Formula & Symmetry & Case & Theory & Remark & Result \\
\hline
N3≡Ga• dangling bond near the SiO$_2$/GaN(1$\bar{1}$00) interface & - & 0.7 Å into the GaN from interface 1, total charge 0, reaction: Ga• + H2 → Ga-H + H & RPBE & one path at one site in one model; a doubtful saddle; no saddle lies above both ends; not checked against measurements & energy of the transition state with respect to the neutral dangling bond plus free H$_2$ 1.90 eV \\
Si & Fd-3m & coherent twin boundary on (111), under 2% tensile biaxial strain in the plane & HSE06 on r²SCAN geometries & not checked against measurements & planar fault energy 31.9 mJ/m² \\
gas-phase reaction Sn(OMe)4 + HF → SnF(OMe)3 + MeOH & - & - & CCSD(T)//PBE0-D3(BJ) & not checked against measurements & reaction enthalpy change, ΔH$_{rxn}$ (298 K) -25.8 kJ/mol \\
the reaction MoH2(cyclo[CCHCHCHCH])(Cp)* → MoH2(Cp)* + cyclo[CCHCHCHCH]* on Mo(321) & - & - & harmonic transition-state theory on RPBE//rev-vdW-DF2 & - & log10 of the rate constant of the forward reaction in s⁻¹ at 200 °C 10.0; log10 of the rate constant of the forward reaction in s⁻¹ at 300 °C 10.5; log10 of the rate constant of the forward reaction in s⁻¹ at 400 °C 10.9; log₁₀(k_−1/s⁻¹), reverse step, per site with θ = 1 for each reacting adsorbate, T = 300 °C 3.0 \\
helium–rhodium neutral-atom pair in isolation & - & lowest state found, E(AB) − E(A) − E(B) & scalar-relativistic PBE0 & not checked against measurements & interaction energy at a separation of 0.3 Å 799.3 eV; interaction energy at a separation of 0.35 Å 557.4 eV; interaction energy at a separation of 0.4 Å 393.6 eV; interaction energy at a separation of 0.45 Å 281.7 eV; interaction energy at a separation of 0.5 Å 204.7 eV; interaction energy at a separation of 0.6 Å 113.0 eV \\
gaseous SiF2(NHMe) & - & name: difluoro(methylamido)silicon & ωB97M-V//ωB97X-D3(BJ) & - & energy change of the cation on relaxation from the neutral geometry -1.32 eV; E(anion, optimized) − E(anion, neutral geometry) -0.83 eV \\
hydrolysis of the Si–O bond in the SiO$_2$ cluster model Si(OSiH$_3$)$_2$(OH)-OSiH$_3$ by H2O in aqueous solution & - & pure water, 3 explicit water molecules added, via the associative pathway & PBE0-D3(BJ)/SMD//B3LYP-D4 & this method missed its lab check & Gibbs free energy barrier at 25 °C (largest rise from the reactants or any preceding minimum) 79.7 kJ/mol; base-10 logarithm of the per-bond Eyring rate (s⁻¹) in neat water at 25 °C -1.2 \\
hydrogenated amorphous silicon carbonitride (SiCN:H) with 21% H (modelled as Si46N32C26H28) & - & one Ar atom & r²SCAN on r²SCAN+rVV10 geometries & not checked against measurements; the glass is a bond-switching model & E$_{sol}$ (most stable site, vs. free gas, < 0 if bound, median of 5 cells) 0.06 eV \\
reaction RhCp(CO)2(g) + 5 O2(g) → Rh(s) + 5 CO2(g) + 2 CO(g) + 5/2 H2(g) & - & - & rev-vdW-DF2 & this method missed its lab check, putting depositions too far uphill & electronic contribution to the reaction energy -18.99 eV; Gibbs reaction energy at 200 °C, all gases at 1 bar each -21.31 eV; Gibbs reaction energy at 300 °C, all gases at 1 bar each -21.71 eV; Gibbs reaction energy at 400 °C, all gases at 1 bar each -22.13 eV \\
(100) crystal plane of beta-phase ZrF$_4$, as a surface & - & reaction Zr* + F* + SiH4(g) → ZrH* + SiH3F(g) at a top Zr atom (originally bonded to 6 F), 1.54 nm² surface cell & HSE06-D3(BJ)//r²SCAN+rVV10 & not checked against measurements & ligand uptake energy (negative = exothermic) 1.09 eV \\
an isolated pair of neutral Ni and Y atoms & - & lowest electronic state found, the interaction energy over the bare nuclei's repulsion & scalar-relativistic r²SCAN & not checked against measurements & screening function of the repulsive pair potential at 0.25 Å 0.176; screening function of the repulsive pair potential at 0.3 Å 0.137; screening function of the repulsive pair potential at 0.35 Å 0.107; screening function of the repulsive pair potential at 0.4 Å 0.0849; screening function of the repulsive pair potential at 0.45 Å 0.0683; screening function of the repulsive pair potential at 0.5 Å 0.0553 \\
gas-phase formation of SiH$_3$SiHCl$_2$ and SiH$_4$ from SiH$_2$Cl$_2$ and Si$_2$H$_6$ by silylation & - & - & ωB97X-D3(BJ) & - & ΔS$_r$(T = 298 K, P = 1 bar) -3.1 J/(mol K); ZPE correction to ΔH$_{rxn}$ -2.5 kJ/mol \\
β-Si$_3$N$_4$(0001) surface with 6.0 NH$_2$/nm² and 6.0 NH/nm² & - & reaction N-SiH2(NEt2)* + H → N-SiH2(NEtCHMe)* + H2 (hydrogen abstraction by a radical; following N-H* + SiH2(NEt2)2 → N-SiH2(NEt2)* + HNEt2; the grafted Si is bonded to one NH of the surface), 1.50 nm² surface cell & RPBE//r²SCAN+rVV10 & not checked against measurements; no saddle was found & effective energy barrier including the desorption step (largest climb from any state to any later state) 0.02 eV \\
gaseous RuMeCl2 & - & name: dichloro(methyl)ruthenium & binary-encounter-Bethe (BEB) theory on Hartree-Fock orbitals with an ωB97M-V threshold & not checked against measurements; Hartree-Fock's electronic state may differ from DFT's & electron-impact ionisation rate coefficient for Maxwellian electrons at kT = 2 eV 3.7e-16 m³/s; electron-impact ionisation rate coefficient for Maxwellian electrons at kT = 3 eV 3e-15 m³/s; electron-impact ionisation rate coefficient for Maxwellian electrons at kT = 5 eV 1.9e-14 m³/s; electron-impact ionisation rate coefficient for Maxwellian electrons at kT = 10 eV 9.9e-14 m³/s \\
monoclinic hafnium oxide & - & ($\mathrm{F_{O}}$–$\mathrm{S_{O}}$) defect complex, charge +1, on the O site with 3 Hf at 2.04 to 2.14 Å, atom: Hf with 5 O at 2.07 to 2.16 Å, 1 F at 2.32 Å and 1 S at 2.38 Å, 2.3 Å from the defect & HSE06 ΔSCF on r²SCAN geometries & such values missed their lab check, which had only other elements; the frozen core may make Hf's shifts 10 to 20% too large & Hf 4f core-level binding energy shift from the defect-free crystal 0.20 eV \\
amorphous SiO2 with 4.1 F per nm² & - & etch step (*O)2SiF2 + COF2(g) → (*O)SiF3 + *OCOF (COF2 breaking the Si-O back bond), at the Si that starts bonded to F at 1.56, F at 1.58, O at 1.60 and O at 1.61 Å, whose 1.61 Å bond breaks, 1.45 nm² cell & rev-vdW-DF2//r²SCAN+rVV10 & not checked against measurements; one patch of a glass that a learned potential made; one site of one small amorphous model; the surface is metastable, as it has a lower form & pre-reaction adsorption energy (negative = favorable) -0.30 eV; energy change on forming the product from the separated reactants -0.09 eV; relative energy of the product at the best site found (separated reactants as zero) -0.40 eV \\